We ran DFT (LDA) on Ga2BAlN3As (Pm) (remark: doubtful: the cell and its end members may not have kept one structure) and found that its formation energy referenced to the Pm phases of Ga3AlN3As and B3AlN3As is -101.0 meV atom⁻¹.